We ran DFT (PBEsol) on CuMnAs in P4/nmm (-3% biaxial strain in the (001) plane, other dimensions held) (remark: not the ground state; without LO-TO splitting) and found that its top zone-centre optical mode is 286 cm^-1.

We ran DFT (r2SCAN) on Hf2SnN in R-3m (on the lattice of Ti2SnN) (remark: without LO-TO splitting) and found that its top zone-centre optical mode is 627 cm^-1.